Bi (space group C2/m); r2SCAN+rVV10; Bi 6s PDOS at EF (states/eV/Bi atom) 0.041; Bi 6p PDOS at EF (states/eV/Bi atom) 0.46
Ba2Pt6SiAs (space group R-3m); r2SCAN; Ba 5d PDOS at EF (states/eV/Ba atom) 0.28; Pt 5d PDOS at EF (states/eV/Pt atom) 0.27; Si 3p PDOS at EF (states/eV/Si atom) 0.39; As 4s PDOS at EF (states/eV/As atom) 0.084; As 4p PDOS at EF (states/eV/As atom) 0.15
Sc2IrZn (space group P4/mmm); r2SCAN; Sc 3d PDOS at EF (states/eV/Sc atom) 0.48; Ir 5d PDOS at EF (states/eV/Ir atom) 0.17; Zn 3d PDOS at EF (states/eV/Zn atom) 0.013
La15Mg4Al (space group P4/mmm); r2SCAN; La 5d PDOS at EF (states/eV/La atom) 1.19; La 4f PDOS at EF (states/eV/La atom) 0.13; Al 3p PDOS at EF (states/eV/Al atom) 0.45
Mg5NiAu6 (space group Immm); r2SCAN; Ni 3d PDOS at EF (states/eV/Ni atom) 1.03; Au 5d PDOS at EF (states/eV/Au atom) 0.056
Mg2HfIn3 (space group Cmmm); r2SCAN; Hf 5d PDOS at EF (states/eV/Hf atom) 0.82; In 5s PDOS at EF (states/eV/In atom) 0.049; In 5p PDOS at EF (states/eV/In atom) 0.23
Pd8GaSe2 (space group P-1); r2SCAN; Pd 4d PDOS at EF (states/eV/Pd atom) 0.36; Ga 4s PDOS at EF (states/eV/Ga atom) 0.070; Ga 4p PDOS at EF (states/eV/Ga atom) 0.27; Se 4p PDOS at EF (states/eV/Se atom) 0.55
YMn2Si3 (space group Cmcm); r2SCAN; Y 4d PDOS at EF (states/eV/Y atom) 0.30; Mn 3d PDOS at EF (states/eV/Mn atom) 0.57; Si 3p PDOS at EF (states/eV/Si atom) 0.096
Ba6PdPt2Au (space group R3); r2SCAN; Ba 5d PDOS at EF (states/eV/Ba atom) 0.66; Pd 4d PDOS at EF (states/eV/Pd atom) 0.061; Pt 5d PDOS at EF (states/eV/Pt atom) 0.069; Au 5d PDOS at EF (states/eV/Au atom) 0.024
Ca3Ga2Sb4 (space group Pnnm); r2SCAN+rVV10; Ca 3d PDOS at EF (states/eV/Ca atom) 0.007; Ga 4s PDOS at EF (states/eV/Ga atom) 0.014; Ga 4p PDOS at EF (states/eV/Ga atom) 0.006; Sb 5s PDOS at EF (states/eV/Sb atom) 0.002; Sb 5p PDOS at EF (states/eV/Sb atom) 0.013
Ce2Re3Si5 (space group P4/mnc); r2SCAN; Ce 5d PDOS at EF (states/eV/Ce atom) 0.34; Ce 4f PDOS at EF (states/eV/Ce atom) 1.81; Re 5d PDOS at EF (states/eV/Re atom) 0.64; Si 3p PDOS at EF (states/eV/Si atom) 0.12
La3Rh4As4 (space group Immm); r2SCAN; La 5d PDOS at EF (states/eV/La atom) 0.39; La 4f PDOS at EF (states/eV/La atom) 0.056; Rh 4d PDOS at EF (states/eV/Rh atom) 0.39; As 4s PDOS at EF (states/eV/As atom) 0.011; As 4p PDOS at EF (states/eV/As atom) 0.19